1. CsRbZn2MnTe4 (space group Ima2): r2SCAN+rVV10 net magnetic moment μ 0.00 μ_B/atom
2. molybdenum trisulfide (MoS3) (space group Ama2): r2SCAN+rVV10 net magnetic moment μ 0.00 μ_B/atom
3. MgHgIn2 (space group P4/mmm): r2SCAN+rVV10 net magnetic moment μ 0.00 μ_B/atom
4. CsKGa2O4 (space group Pbca): r2SCAN+rVV10 net magnetic moment μ 0.00 μ_B/atom
5. LiTi2N3 (space group C2/m): r²SCAN net magnetic moment μ 0.00 μ_B/atom
6. AlCrP2O2N4 (space group Pmc21): r²SCAN net magnetic moment μ 0.00 μ_B/atom
7. Mg6Pd3Sn (space group Cmmm): r²SCAN net magnetic moment μ 0.00 μ_B/atom
8. NiGeS (space group Pbca): r2SCAN+rVV10 net magnetic moment μ 0.00 μ_B/atom
9. Ti2InC (space group P6_3/mmc): r²SCAN net magnetic moment μ 0.00 μ_B/atom
10. CsScHf3O8 (space group Cm): r2SCAN0 net magnetic moment μ 0.00 μ_B/atom
11. CsRbHfMoN4 (space group P213): r²SCAN net magnetic moment μ 0.00 μ_B/atom
12. Cu2CdGeTe2Se2 (space group C2): HSE06+D3 net magnetic moment μ 0.00 μ_B/atom
13. Zn2FeWO6 (space group P1): r2SCAN+U net magnetic moment μ 0.00 μ_B/atom
14. LiMn2B7 (space group Pm): r²SCAN net magnetic moment μ 0.00 μ_B/atom
15. Sr3Ag8TiNb3O13 (space group P-1): r2SCAN+rVV10 net magnetic moment μ 0.00 μ_B/atom
16. Cs2NiO3 (space group Cmcm): r2SCAN+U net magnetic moment μ 0.00 μ_B/atom
17. GeB5As4 (space group I-4): r²SCAN net magnetic moment μ 0.00 μ_B/atom
18. TbCu2Al (space group Fm-3m): r²SCAN (remark: 4f moments left out) net magnetic moment μ 0.00 μ_B/atom
19. WRuP (space group Pnma): r²SCAN net magnetic moment μ 0.00 μ_B/atom
20. indium nitride (InN) (space group Pm-3n): r²SCAN net magnetic moment μ 0.00 μ_B/atom
21. LaBi2 (space group Pnnm): r2SCAN+rVV10 net magnetic moment μ 0.00 μ_B/atom
22. tetragonal tungsten bronze Ba3Ta5O15: r²SCAN net magnetic moment μ 0.00 μ_B/atom
23. Mg10Ti4TaCO9N5 (space group P3m1): r²SCAN net magnetic moment μ 0.00 μ_B/atom
24. tellurium dioxide (TeO2) (space group P2_1/c): HSE06+D3 net magnetic moment μ 0.00 μ_B/atom